Computed values

* cubic Li-Pt-In-Pb compound LiPtInPb (F-43m, cubic): PET-OMat-S (machine-learned potential) polycrystalline shear modulus in the Voigt-Reuss-Hill approximation 10.52 GPa, polycrystalline Young's modulus (Hill) 29.86 GPa, elastic tensor component C<sub>11</sub> 70.81 GPa, elastic tensor component C<sub>12</sub> 57.80 GPa, elastic tensor component C<sub>44</sub> 14.51 GPa, polycrystalline Poisson's ratio ν (Hill average) 0.420
* Ge4SeS3 (Pm-3m): PET-OMat-S (machine-learned potential) polycrystalline shear modulus in the Voigt-Reuss-Hill approximation 33.22 GPa, polycrystalline Young's modulus (Hill) 83.22 GPa, elastic tensor component C<sub>11</sub> 147.5 GPa, elastic tensor component C<sub>12</sub> 10.27 GPa, elastic tensor component C<sub>44</sub> 19.48 GPa, polycrystalline Poisson's ratio ν (Hill average) 0.252
* hexagonal Mn2 S1 Se1 (P-6m2, hexagonal): SevenNet-l3i5 (machine-learned potential) (remark: doubtful: it relaxed to a cell whose proportions differ from the given one's by over 8%) polycrystalline shear modulus in the Voigt-Reuss-Hill approximation 35.36 GPa, polycrystalline Young's modulus (Hill) 87.93 GPa, polycrystalline Poisson's ratio ν (Hill average) 0.243, polycrystalline longitudinal sound velocity 4.528 km s⁻¹, S-wave velocity of the polycrystalline material 2.638 km s⁻¹, Debye temperature from elastic wave velocities 332.1 K
* rhombohedral Li<sub>2</sub>TaOsO<sub>6</sub> (lithium tantalum osmium oxide) (R3, rhombohedral): MACE-MPA-0 (machine-learned potential) polycrystalline shear modulus in the Voigt-Reuss-Hill approximation 73.99 GPa, polycrystalline Young's modulus (Hill) 184.7 GPa, elastic tensor component C<sub>11</sub> 214.8 GPa, elastic tensor component C<sub>12</sub> 54.60 GPa, elastic tensor component C<sub>13</sub> 90.30 GPa, elastic tensor component C<sub>33</sub> 200.2 GPa